Computed values

According to rev-vdW-DF2, CH3OH(ads) → CH3O(ads) + H(ads) on Ru(0001) with 1.3 nm⁻² of preadsorbed 1,5-cyclooctadiene (1.59 nm² cell, cod: 1,5-cyclooctadiene) (remark: this method missed its lab check on clean surfaces' barriers; the clean surface's cell may differ in width) has an energy of the transition state less that on the clean surface, both relative to the gas of -0.04 eV.